Simulation summary

With PBEsol on HSE06 geometries, we obtain for Si-site Mn in beta-Si₃N₄ (P6₃/m, no. 176) (charge 0, spin 3/2, about Cs symmetry, nucleus: N with 2 Si at 1.75 Å and 1 Mn at 1.80 Å, 1.8 Å from the atom with the most spin) an isotropic ¹⁴N hyperfine coupling a of -3.80 MHz, an axial ¹⁴N hyperfine coupling b (A∥ = a + 2b) of -0.78 MHz, a quadrupole coupling eQVzz/h of ¹⁴N of -1.30 MHz and a net spin on the atom (in its Voronoi cell) of 0.036 electrons.